Computed values

Bi3SbS4Te2 (space group Pm)
functional: HSE06+D3(BJ)
remark: doubtful: the cell and its end members may not have kept one structure
enthalpy of mixing ΔH$_{mix}$ from the R$\bar{3}$m end members Bi$_{2}$S$_{2}$Te and Sb$_{2}$S$_{2}$Te: -1.965 meV/atom